DFT results

We ran PBEsol on Pt2Al3 in P-3m1 and found that its volume per atom is 16 Å³ per atom. We ran r2SCAN on In₂Ga₃Sb₅ in Cm and found that its volume per atom is 31 Å³ per atom.